First-principles data

formula  case  functional  remark  result
amorphous TiSi₂O₆ network  one CH4 molecule, at one cell's bottleneck, in a ring of 1 Ti, 5 Si and 6 O atoms, centred 1.81 Å from the nearest atom of the undisturbed glass, closest contact H to O 2.07 Å, at the transition state  r2SCAN+rVV10  a learned potential made the glass  7th highest harmonic frequency of the guest (host atoms fixed) 1380 cm⁻¹; 8th highest harmonic frequency of the guest (host atoms fixed) 1370 cm⁻¹; 9th highest harmonic frequency of the guest (host atoms fixed) 1330 cm⁻¹; 10th highest harmonic frequency of the guest (host atoms fixed) 560 cm⁻¹; 11th highest harmonic frequency of the guest (host atoms fixed) 530 cm⁻¹; 12th highest harmonic frequency of the guest (host atoms fixed) 480 cm⁻¹
amorphous ZrSiO₄ network  one Kr atom, solute at rest in its lowest-energy site in one amorphous cell, centred 2.76 Å from the nearest atom of the solute-free host, minimum solute–host separation r(Kr–O) = 3.09 Å  r2SCAN+rVV10  a learned potential made the glass; bonds of the glass change  highest harmonic vibrational wavenumber of the guest in the rigid glass 90 cm⁻¹; 2nd highest guest harmonic frequency in the frozen-host approximation 80 cm⁻¹; harmonic vibrational frequency of the guest's 3rd highest mode with the glass atoms frozen 50 cm⁻¹